First-principles data

Formula, Symmetry, System, Functional, Remark, Result
AlSrBaSbO₆, F4̄3m, -, HSE06, -, calculated band gap 3.66 eV
Mo₂AgO₇, P1̄, -, r2SCAN+U, -, shear modulus 19 GPa; Young's modulus 50 GPa
K₈OSe₃, I4/mmm, -, "TDDFT on the F centre (PBE0, in an embedded cluster)", -, mean energy of the F centre's absorption band by TDDFT 2.03 eV; photon energy of the lowest part of the F centre's band by TDDFT 1.82 eV; splitting of the F centre's band by TDDFT 0.63 eV
Sr₁₁Sb₄Te₅, Cc, -, HSE06, -, calculated band gap 2.06 eV
HfRb₂Te₃, C2/m, -, r2SCAN+rVV10, -, volume 37.2 Å³/atom
La₃KTe₄, R3̄m, -, r2SCAN+rVV10, -, energy of formation -1.79 eV/atom
ErTlTe₂, R3̄m, -, r2SCAN+rVV10, -, elongation of the equilibrium shape 1; flatness of the equilibrium shape 1.48; share of the equilibrium shape on its main form of face 56 %; mean surface energy of the equilibrium shape 0.42 J/m²; formation energy of a 5 nm particle -1.096 eV per atom; sphericity of the equilibrium shape 0.86
CdNiLa₄, F4̄3m, -, r²SCAN, -, shear modulus 17 GPa; Young's modulus 45 GPa
Th₇BiYBa₂₃S₅₆, Amm2, -, r2SCAN+rVV10, -, net moment 0.00 μB/atom
In₂CdMgAs₂Te₂, Pmn2₁, -, r²SCAN, -, bulk modulus 47 GPa
La4CuGaAs2F2, P63/mmc, -, PBEsol, -, net moment 0.00 μB/atom
Sc₂SeS, R3m, -, RPBE, −0.72 eV on another face, adsorption energy of N by RPBE -1.13 eV
MgSc8SiS10, P-1, interstitial He, LDA, -, binding energy of one added He atom -0.22 eV; volume that one added He atom takes up 3.3 Å³; change of the cell's net moment with one He atom added 0.00 μB
(0001) Sn₄KCs₃P₄ surface, P6₃mc, -, r²SCAN, may be polar, surface energy 0.63 J/m2
Cu₃S₂, P4̄2₁m, -, r²SCAN, -, density 5.53 g/cm³; energy above competing phases -14 meV/atom; cohesive energy 3.79 eV/atom; states at Fermi level 0.66 per eV per atom
Sn₂NaRbO₂F₆, Pnma, -, HSE06, -, calculated least direct gap 4.83 eV; calculated band gap with spin-orbit coupling 4.83 eV; density 4.34 g/cm³; energy above competing phases 86 meV/atom